DFT results

At the rVV10 level, MgMnSi (P4/nmm) (remark: not the ground state) shows an E_form of -0.19 eV atom⁻¹.
At the PET-OMat-S+D3(BJ) (machine-learned potential) level, trigonal Ga₅Al₃TeSe₇ (P3m1, No. 156) (-2.25% (0001) biaxial strain) shows a minimum optical phonon frequency ω_min at the Γ point (imaginary modes negative) of 12.60 cm⁻¹.
According to hybrid DFT (HSE06), trigonal Si₇Ge₉ (P3m1, No. 156) has a calculated VBM–CBM gap of 0.75 eV.
According to hybrid DFT (HSE06), Hf3ZrSb2 (C2/m) has a calculated VBM–CBM gap of 0.00 eV.